Calculated properties

[r2SCAN] inverse spinel zinc orthostannate (#91), Zr dopant on a Sn site (ZrSn): distance from the Zr atom to its nearest neighbour, O (charge 0) = 2.04 Å, displacement of the Zr atom from the lattice site (charge 0) = 0.09 Å